{"formula": "Cs2O3(ClO4)", "sg": "Amm2", "xc": "r²SCAN", "calculated bandgap [eV]": 1.78}
{"formula": "LiSr2NiO6", "sg": "Fm-3m", "xc": "r²SCAN", "average volume per atom [A^3/atom]": 11.3}
{"formula": "Cs2MnO4", "sg": "Cmc2_1", "xc": "r2SCAN+U", "remark": "the magnetic order is undecided", "highest magnetic moment on any atom [μ_B]": 0.83, "Js [T]": 0.08, "energy advantage of parallel spin alignment over the best alternative arrangement [meV per magnetic atom]": 0.0}
{"formula": "BaLa3O4N", "sg": "Cmc21", "xc": "GGA-PBE", "formation energy [eV per atom]": -2.69}
{"formula": "O3-type NaCrO2", "xc": "r2SCAN+U+rVV10", "formation energy [eV per atom]": -2.28, "measured": "formation enthalpy = -876.5 kJ/mol (hexagonal, 298 K)"}
{"formula": "BaLa2CuO5", "sg": "P4/mbm", "xc": "r²SCAN", "degree of spin polarisation of a current flowing in the best direction [%]": 0.0, "largest altermagnetic band splitting [eV]": 0.00, "avg. altermagnetic splitting ΔE_avg [eV]": 0.000, "stabilization energy of the best altermagnetic state over the best non-altermagnetic state [meV per magnetic atom]": -1.1}
{"formula": "Gd6PdGa3", "sg": "C2/m", "xc": "r²SCAN", "magnetic moment [μ_B/atom]": 4.88}
{"formula": "Cs3Au3SbAs", "sg": "R3m", "xc": "r2SCAN+rVV10", "formation energy [eV per atom]": -0.57}
{"formula": "FeVO3", "sg": "R-3", "xc": "r2SCAN+U+rVV10", "magnetic moment [μ_B/atom]": 0.60, "measured": "FeVO3 (phase not stated): saturation moment per atom = 0.03 μB (4.2 K, at 11 kG, weak net moment, vibrating coil magnetometer)"}
{"formula": "AgSbTe", "sg": "Pnma", "xc": "r2SCAN+rVV10", "bulk modulus B0 [GPa]": 41}
{"formula": "LaPd2Al2", "sg": "P4/nmm", "xc": "r²SCAN", "average volume per atom [A^3/atom]": 19.7}
{"formula": "Ra2LaPaO6", "sg": "Fm-3m", "xc": "r²SCAN", "ρ [g/cm3]": 8.09, "ΔE vs. competing phases [meV atom⁻¹]": -47, "cohesive energy (E_coh) [eV per atom]": 6.51}